First-principles data

Crystal & Space group & System & expt. & Functional & Remark & Result \\
\hline
iron palladium aluminum boride Fe₂PdAl₂B₂ & Cmmm & (100) slab, 7.2 Å thick film & - & PBEsol & - & E_vac − EF 4.67 eV \\
strontium copper zinc silicide Sr₂Cu₄ZnSi₃ & C222 & gallium dopant on a silicon site (4-fold site), 1 out of 9 & - & r2SCAN & - & substitution energy -0.04 eV \\
I₂O₄Pb₃Te & Amm2 & (010) slab, 11.4 Å thick film & - & HISS+SOC & doubtful: it includes the strain energy of another functional's geometry & specific surface energy 0.33 J/m² \\
rock-salt NaCl & Fm-3m & (001) surface, 8.4 Å film & NaCl (Fm-3m): electron affinity 0.5 eV & PBEsol & - & EA 1.65 eV \\
ordered AlP₀.₂As₀.₂Sb₀.₆ & R3m & (112̄0) slab, 8.4 Å thick film & - & HSE06 & - & EA 4.03 eV \\
Pt5AuZn2 & Pbam & - & - & r2SCAN & - & lattice parameter a 5.527 Å; unit cell dimension b 11.06 Å; length of lattice vector c 3.942 Å \\
ordered InP₀.₅As₀.₂₅Sb₀.₂₅ & P4̄m2 & tin dopant on an antimony site, 1 out of 4 & - & r2SCAN+rVV10 & doubtful & M_tot per cell 0.258 μB; largest on-site spin moment 0.058 μB \\
Mg-Pd-Cu compound MgPd₂Cu & P4/mmm & neutral boron at an interstitial site, 32-site supercell, all Δμ = 0 relative to the elemental phases & - & r2SCAN & - & formation energy 0.13 eV \\
WMoRu6 & P-3m1 & - & - & SG4 & - & DOS near EF (about ±0.4 eV) 1.002 states/eV per atom \\
CCu₈Se₁₅Sn₄Zn₄ & Cm & - & - & PBEsol+D3(BJ) & - & calculated occupied-unoccupied gap 0.000 eV \\
rhombohedral Ni₃Se₂ & - & (101̄0) slab, 6.9 Å thick film & - & r2SCAN+rVV10 & - & specific surface energy 1.17 J/m² \\
Hf5TiC3N3 & P3m1 & neutral N vacancy (site 1 of 3), 36-atom cell, from the pure elements & - & r2SCAN+rVV10+SOC & doubtful: it includes the strain energy of another functional's geometry & formation energy 3.09 eV \\
yttrium iridium silicide YIrSi & Pnma & (010) slab, 8.4 Å thick film & - & PBEsol & - & DOS near EF (about ±0.2 eV) 0.554 states/eV per atom \\
RbCu2I3 & Pnma & - & - & r2SCAN & - & lattice parameter a 14.18 Å; unit cell dimension b 5.228 Å; length of lattice vector c 11.19 Å \\
titanium niobium oxide TiNbO₄ & Pmma & (100) slab, 7.8 Å thick film & - & LDA & - & DOS near EF (about ±0.2 eV) 0.592 states/eV per atom; electron spin polarization in an energy window around EF 8.62 %; largest on-site spin moment 0.534 μB \\
C₃HfSi₂ & Imm2 & - & - & HSE06 & - & calculated largest energy gap near the Fermi level 1.226 eV; calculated occupied-unoccupied gap 1.226 eV \\